First-principles data

Formula; Space group; Case; Functional; Remark; Result
monoclinic hafnia; -; Mo incorporated on the Hf sublattice (Mo_Hf), charge 0, spin 1, about C1 symmetry, nucleus: Hf with 7 O at 2.04 to 2.24 Å, 3.41 Å from the atom with the most spin; HSE; "hardly checked against measurements for such a metal; the isotropic part lacks core polarization"; "¹⁷⁷Hf HFC principal value A_ii (lowest in magnitude) 4.68 MHz; intermediate-magnitude principal value of the ¹⁷⁷Hf hyperfine tensor 4.94 MHz; largest-magnitude principal value of the ¹⁷⁷Hf hyperfine tensor 5.58 MHz"
pre-reactive complex for the protonolysis reaction MoO2F2 + CH3OH → MoO2(CH3O)F + HF in the gas phase; -; S = 0; ωB97X-D3(BJ); -; "ΔS(298 K, 1 bar) relative to separated reactants -154.3 J/(mol K); Hirshfeld charge of the first reactant fragment -0.23 e"
an isolated pair of neutral S and Hf atoms; -; lowest electronic state found, relative to the separate atoms; scalar-relativistic PBE0; not checked against measurements; "potential energy of interaction with the atoms 0.6 Å apart 864.4 eV; potential energy of interaction with the atoms 0.7 Å apart 507.5 eV; potential energy of interaction with the atoms 0.8 Å apart 313.4 eV"
HfCl4···Si(OOH)(OSiH3)3 reactant complex leading to Hf(OOSi(OSiH3)3)Cl3 and HCl in the gas phase; -; "singlet; second reactant: a molecular model of a hydroperoxide; surface modeled: silica"; ωB97M-V//ωB97X-D3(BJ); not checked against measurements; enthalpy relative to the separated reactants at 298 K -87.8 kJ/mol
reaction 1/2 Co2(CO)8(g) + 6 SiH2Cl2(g) → CoSi2(s) + 4 SiHCl3(g) + 4 CO(g) + 4 H2(g); -; -; r²SCAN+rVV10//rev-vdW-DF2; this method missed its lab check, putting depositions too far uphill; "ΔE_elec of reaction 1.40 eV; reaction Gibbs energy at 200 °C with all gaseous species at partial pressures of 1 bar -2.06 eV; reaction Gibbs energy at 300 °C with all gaseous species at partial pressures of 1 bar -2.70 eV; reaction Gibbs energy at 400 °C with all gaseous species at partial pressures of 1 bar -3.34 eV"
gas-phase dissociative ionization e⁻ + BMe2(OMe) → BMe(OMe) + CH3⁺ + 2 e⁻; -; -; PBE0-D3(BJ)//ωB97X-D3(BJ); not checked against measurements; E_th (thermochemical, 0 K) 14.23 eV
(2×1) phase of H-covered Si(001); -; reaction SiCl2(g) + H* → SiHCl2* (insertion in a surface bond) at a surface Si atom, 2.36 nm² surface cell; transition-state theory on ωB97M-V//r²SCAN+rVV10; not checked against measurements; "log10 k (s⁻¹) for barrier crossing from the adsorbed state, 800 °C 8.6; log10 k (s⁻¹) for barrier crossing from the adsorbed state, 1000 °C 9.2"
α-PbO2-type TiO2; -; at zero stress; r²SCAN+rVV10; "this method missed its lab check; these methods wrongly put other TiO2 phases below rutile; the α-PbO2-type cell's phonons weren't tested"; relative phase energy E − E(rutile) -26.6 meV per formula unit
gaseous IrO2(OH); -; name: hydroxodioxoiridium; PBE0-D3(BJ)//ωB97X-D3(BJ); "not checked against measurements; the double hybrid and the other functionals disagree"; "first vertical ionization energy 10.63 eV; adiabatic ionization energy (AIE) 10.22 eV"
gas-phase dissociative ionization e⁻ + OMCTS → C8H23O4Si4 (SMILES [CH2][Si]1(C)O[Si](C)(C)O[Si](C)(C)O[Si](C)(C)O1) + H⁺ + 2 e⁻; -; parent molecule: octamethylcyclotetrasiloxane; B2GP-PLYP-D3(BJ)//ωB97X-D3(BJ); not checked against measurements; E_th (thermochemical, 0 K) 17.82 eV
4H-SiC(0001), with one H on each top Si atom, after adsorbing 1.0 HCl per nm²; -; 0.98 nm² surface cell; r²SCAN+rVV10; "a rebuilt layer, which a real surface needn't reach; from a provisional projection; on the hexagonally stacked one of this polytype's two terraces"; "initial-state average ICOHP of the back bonds to C left unbroken, for surface Si that gains 1 added Cl neighbors -7.02 eV; post-modification mean ICOHP of surviving back bonds to C at surface Si bonded to 1 added Cl -7.27 eV"
a-Ga-Zn-O (cation ratio Ga:Zn = 1:2); -; Ga atom (bonded to 4 O at 1.81 to 1.88 Å) (the higher in coupling of 2 such), defect-free quenched configuration #1; HSE06 on r²SCAN geometries; "such values missed their lab check; a learned potential made the glass"; ⁷¹Ga quadrupole coupling C_Q (eQV_zz/h) 16.2 MHz
IGZO; P2/m; Al–vacancy complex (Al_Ga–V_O), Ga and Zn ordered in rows, charge 0, on the O site with 2 Ga at 1.88 to 2.15 Å and 2 Zn at 1.97 Å, atom: Ga with 4 O at 1.95 to 2.23 Å, 1.6 Å from the defect; HSE06 ΔSCF on r²SCAN geometries; such values missed their lab check, which had only other elements; Ga 2p binding energy shift with respect to the pristine bulk -0.39 eV
amorphous 3:1:1 indium-gallium-zinc oxide; -; "Ga atom (bonded to 4 O; 3.59 Å from the defect) at an O vacancy holding one H (charge -1; as H on metal; the missing O was bonded to 2 In and 2 Zn; nearest metals Zn at 2.0 Å, In at 2.3 Å, In at 2.4 Å, Ga at 2.5 Å and Zn at 2.6 Å)"; r²SCAN; "not checked against measurements; a learned potential made the glass; it may ionize in a larger cell; metals trap two of the electrons, and in HSE06 such forms are almost never as stable as charge +1; without the cell's charged background, about 0.2 eV higher per unit of positive charge; with the core hole its sign may differ"; "initial-state Ga 1s core-level shift (CLS) from the mean Ga binding energy in the defect-free film 0.10 eV; initial-state ΔBE(Ga 1s) vs. the same atom without the defect 0.09 eV"
CH3CHC(O)CHCHCCH* + O* → CH2CHC(O)CHCHCCH* + OH* on Mo(110); -; -; r²SCAN+rVV10//rev-vdW-DF2; the same calculation in rev-vdW-DF2 missed its lab check; activation energy relative to the separately adsorbed reactants 1.44 eV
β-gallium(III) oxide; -; V_Ga-mediated Si_Ga diffusion, path: the lowest for long-range travel within one plane, charge -2; r²SCAN; "depends on the cell's size; a rival form or path lies close; not checked against measurements"; "lowest eigenvalue of the saddle-point elastic dipole tensor relative to the orientation-averaged ground state (positive for lattice expansion) -1.9 eV; intermediate principal component of the activation elastic dipole, saddle point minus orientation-averaged ground state (positive if it expands the crystal) 2.5 eV; largest principal value of the saddle-point elastic dipole tensor relative to the orientationally averaged ground-state dipole tensor (positive for lattice expansion) 11.7 eV"
gaseous ZnCl(OPh)⁻; -; doublet, anion of: chloro(phenoxo)zinc; ωB97X-D3(BJ); -; "Zn–Cl separation 2.284 Å; Zn–O separation 1.935 Å; Cl–Zn–O angle 120 deg"
gaseous In(AsH3); -; name: (arsine)indium; binary-encounter-Bethe (BEB) theory on Hartree-Fock orbitals with an ωB97M-V threshold; not checked against measurements; "maximum total ionisation cross section by electron impact 10.9 Å²; electron energy at the ionization cross section maximum 52 eV"
tungsten disilicide; I4/mmm; freestanding 0.68-nm-thick (110)-oriented thin film, 3 layers of atoms, upper face decorated with ordered nitrogen adatoms (5.6 nm⁻²), J ∥ [1-10], T = 300 K; r²SCAN; not checked against measurements; "G_ball/W (ΔE_F = -0.2 eV) 4.88 G₀/nm; G_ball/W (ΔE_F = -0.1 eV) 5.43 G₀/nm; G_ball/W (ΔE_F = +0.1 eV) 5.53 G₀/nm; G_ball/W (ΔE_F = +0.2 eV) 4.71 G₀/nm"
AbC AcB-stacked antiparallel bilayer SnSe2; -; vertical pressure P_z = 4 GPa, site labels in bottom-up order, uppercase anions; rev-vdW-DF2 with spin-orbit coupling; not checked against measurements; "energy of the top of the valence band measured from the vacuum level on the upper side, at 0.39 of the distance from Γ to K -5.872 eV; projected weight of the highest-energy valence band state on layer 1 from the bottom 51 %; projected weight of the highest-energy valence band state on layer 2 from the bottom 49 %; M-valley conduction band edge E_c relative to the vacuum level on the upper side -5.459 eV; share of the CBM partial charge density in layer 1 from the bottom 31 %; share of the CBM partial charge density in layer 2 from the bottom 69 %"
hafnon (hafnium silicate); -; P incorporated on the Si sublattice (P_Si), charge 0, spin 1/2, about C2 symmetry, nucleus: O with 1 P at 1.60 Å and 2 Hf at 2.22 to 2.30 Å, 1.6 Å from the atom with the most spin, mean of 2 alike; PBEsol on HSE06 geometries; this charge is never the stable one; "¹⁷O A_iso -19.8 MHz; axial component of the ¹⁷O hyperfine tensor, (A∥ − A_iso)/2 -4.09 MHz; ¹⁷O quadrupole coupling constant -5.51 MHz; ∫(ρ↑ − ρ↓) dV over the atom's Voronoi cell 0.028 electrons"
adsorbed SiH4 on a bare α-MoO3 (010) surface; -; coverage 0.77 per nm², reacted: split into SiH2 (on O) and H2 (unbound), 2 Si-H bonds opened and 1 H-H bond formed; rev-vdW-DF2//r²SCAN+rVV10; "not checked against measurements; electrons probably enter the slab's conduction band, so it's sensitive to the cell and method; other products may be lower"; reactive chemisorption energy, gas-phase reference (negative = exothermic) -2.02 eV
a-SiO2 (4.1 OH/nm²); -; "reaction [C2H2N3]* + MoO2Cl2 → Cl* + [C2H2N3]MoO2Cl at a full inhibitor layer of 1,2,4-triazole (bound by triazole + OH* → C2H2N3* + H2O; 3.4 per nm²), at a gas pressure of 10 Pa, in a 1.45 nm² simulation cell"; transition-state theory on HSE06-D3(BJ)//r²SCAN+rVV10; "not checked against measurements; from a constrained structure, not a true saddle; one patch of a glass that a learned potential made; the slab has a lower form; with estimated vibrations"; "k_B T² d ln k/dT for the reaction from the adsorbed state at 400 °C 1.80 eV; log10 k_fwd (k_fwd in s⁻¹, adsorbed reactant) at 400 °C -0.3; log10 k_r (reverse reaction, k_r in s⁻¹) at 400 °C 5.4; log10 of the reaction probability per surface collision at 400 °C -10.1"
Al(CH3)2F(ads) on CoAl(110) with Al/Co termination; -; -; detailed balance with unit sticking on r²SCAN+rVV10//rev-vdW-DF2; "the same calculation in rev-vdW-DF2 missed its lab check on binding energies; some starts fell apart, so it may be short-lived; the slab's lower magnetic state isn't used"; "log10 of the rate constant for desorption in s⁻¹ at 200 °C 3.4; log10 of the rate constant for desorption in s⁻¹ at 300 °C 5.8; log10 of the rate constant for desorption in s⁻¹ at 400 °C 7.4"